Calculated properties

* Ge6Ta2W (space group C222, No. 21): DFT-HSE06 average DOS within approximately ±0.4 eV of the Fermi level 0.234 states/eV per atom
* Ag6Cu (space group R-3m, No. 166), (11-20) surface plane, 4.3 Å thick film: HISS (remark: doubtful: it includes the strain energy of another functional's geometry) specific surface energy 0.99 J/m²
* KSmPdO3 (space group C2/m), (100) surface, 6.3 Å film: PBEsol+U+D3(BJ)-ATM (remark: doubtful: it includes the strain energy of another functional's geometry) specific surface energy 0.96 J/m²
* Ba3AlInO6 (space group Cmcm): DFT-PBEsol enthalpy of mixing ΔH_mix from the I4/mmm end members Ba3In2O6 and Ba3Al2O6 -13.57 meV per atom
* Pd5Zn (space group C2/m): r2SCAN+SOC average DOS within approximately ±0.4 eV of the Fermi level 1.091 states/eV per atom
* ScZr8, (10-10)-oriented film, ~7 Å thick ({11-20} of the parent hexagonal lattice), outermost Zr replaced by Ti: DFT-PBEsol mean nearest-neighbour distance 2.803 Å, vertical distance between the top and bottom atoms 4.623 Å, nearest-neighbor distance between a substituted site and the rest of the film 2.698 Å
* Se5Ti3 (space group P-1, No. 2), neutral selenium vacancy defect (site 4 of 5), supercell of 32 atoms, under titanium-rich conditions: DFT (LDA) (remark: doubtful: it includes the strain energy of another functional's geometry) formation enthalpy 1.39 eV
* Mo2S3Te5V2 (space group P3m1, No. 156): DFT-HSE06 highest spin magnetic moment among all atomic sites 1.659 μB